Q: What does PBEsol give for hexagonal PrRh3B2 in No. 191?
A: The net magnetic moment μ is 0.32 μB/atom.

Q: What does SCAN+rVV10 give for the tetragonal Ta3W2Mo (110) surface in No. 123 (6.8 Å film)?
A: The DOS near EF (about ±0.2 eV) is 0.939 states/eV per atom.

Task: estimate the HSE06 result for an Au substitutional on Ag (Au_Ag) in rhombohedral Ca4Ag2ZnGa in No. 166 (1 in 8).
Answer: substitutional energy -0.90 eV

Task: estimate the r²SCAN result for B substituting for Zn in KLiZnO2 in C2/m (1 in 6).
Answer: theoretical largest gap near EF 2.590 eV and theoretical E_LUMO − E_HOMO 0.000 eV

Q: What does r²SCAN give for a neutral Ru vacancy (V_Ru) (3-fold site) in orthorhombic TaRuB in No. 51 (36-atom cell)?
A: The DOS near EF (about ±0.4 eV) is 0.431 states/eV per atom.

Q: What does r²SCAN+rVV10 give for a neutral Mg vacancy (site 1 of 2) in Mg2Cd2Zn3O7 in R3m (42-atom cell) (remark: doubtful: the moment doesn't fit the electron count, so bands are partly filled on this k-mesh)?
A: The total spin moment per cell is 1.878 Bohr magnetons and the largest single-site spin moment (m_max) is 0.324 Bohr magnetons.

Task: estimate the r²SCAN result for a (001)-oriented film of V2W5 (about 14 Å thick ({310} on the underlying cubic axes), with Mo for the outermost W).
Answer: work function Φ 3.67 eV

Q: What does PBEsol+DMFT give for an ultrathin sheet of monoclinic WMo2SnS8 in No. 6 (1 layer)?
A: The max. long-lived d moment (PM state) is 0.148 Bohr magnetons and the max. d-shell μ_inst is 1.762 Bohr magnetons.

Task: estimate the LDA result for monoclinic Mn3Co2 in No. 15 (remark: doubtful: it includes the strain energy of another functional's geometry).
Answer: heat of formation -0.09 eV per atom

Task: estimate the PBEsol result for the orthorhombic Mg6Ga5Al (001) surface in No. 71 (12.8 Å film).
Answer: DOS near EF (about ±0.2 eV) 0.388 states/eV per atom

Task: estimate the HSE06 result for neutral H in an interstitial position (H_i) in triclinic GeSiC in No. 1 (48-atom cell).
Answer: DOS near EF (about ±0.4 eV) 0.054 states/eV per atom

Q: What does r²SCAN+D3(BJ) give for an ultrathin sheet of orthorhombic GdSI in No. 59 (2 layers)?
A: The electron effective mass is 5.28 m0.

Task: estimate the r²SCAN+SOC result for In substituting for Mg in MgZnSn2As4 in I-4 (1 in 5) (remark: doubtful: it includes the strain energy of another functional's geometry).
Answer: substitutional energy 1.24 eV

Q: What does PBEsol give for a neutral Cr self-interstitial (Cr_i) in cubic AuInCr4S8 in No. 216 (28-atom cell, from the pure elements)?
A: The formation energy E_f is 2.06 eV.

Task: estimate the r²SCAN result for Mn4GaGe in Cmcm.
Answer: ρ 6.454 g/cc, average nearest-neighbor distance ⟨dNN⟩ 2.580 Å, a-axis length 5.307 Å, b lattice parameter 13.21 Å, c-axis length 5.314 Å and mean interatomic distance between germanium and its 9 nearest neighbouring atoms 2.636 Å

Task: estimate the r²SCAN+SOC result for the (100) surface of RuSn2 in I4/mcm (15.9 Å film).
Answer: work function Φ 4.39 eV